DFT results

At the ωB97M-V//ωB97X-D3(BJ) level, gaseous Ga(OMe)2 (name: dimethoxogallium) shows a change in the cation's energy on relaxing from the neutral's geometry of -1.04 eV and a change in the anion's energy on relaxing from the neutral's geometry of -0.57 eV.